Formula, Symmetry, Method, Formation energy [eV/atom]
CsRb₄K₃I₈, No. 166, r2SCAN+rVV10, -1.70
glaserite-type K₃LuV₂O₈, -, r2SCAN, -2.80